Calculations on ZrLiNaF6 (space group P312, #149) with DFT-PBEsol yield a static dielectric constant of 7.0.
With DFT-r2SCAN, we obtain for NaLiSn2F6 (space group R3) (remark: doubtful) a static dielectric constant of 6.6.
With SOGGA11, we obtain for Al2Au2SSe3 (space group C2, #5) (remark: doubtful: it relaxed to a cell whose proportions differ from the given one's by over 8%) a static dielectric constant of 7.8.
With DFT-PBEsol, we obtain for LiO (lithium peroxide) (space group P4_2/mnm, #136) (at 6 GPa) a static dielectric constant of 7.1.